DFT results

MnPtSe3S (space group Pm, no. 6) was studied in MACE-MPA-0 (machine-learned potential) (remark: doubtful: it includes the strain energy of another functional's geometry), where its ΔH_mix relative to MnPtSe4 (P2/m) and MnPtS4 (P2/m) equals 4.479 meV/atom.